| Crystal | Space group | System | Functional | net magnetic moment μ [μ_B/atom] |
|---|---|---|---|---|
| mercury cobalt oxide HgCo5O6 | P3m1 | at 8 GPa | DFT-PBE | 1.05 |
| PtCoAl2 intermetallic | Fm-3m | - | DFT-r2SCAN | 0.32 |